DFT results

trigonal MnAg2F6 (P-3m1, no. 164) by HSE → calculated minimum direct band gap 3.69 eV
orthorhombic AlPt2NaO6 (Cmcm, no. 63) by r²SCAN+rVV10 → volume per atom 12.8 Å^3/atom
orthorhombic CoFeSc (Imma, no. 74) by GGA-PBE → ρ_calc 6.29 g/cm³, energy above the convex hull of competing phases -6 meV/atom, cohesive energy per atom 5.01 eV/atom, electronic density of states at the Fermi level N(E_F) 0.88 per eV per atom
tetragonal AlFeSr2O6 (P4/mmm, no. 123) by r²SCAN → magnetic moment per atom 0.00 Bohr magnetons per atom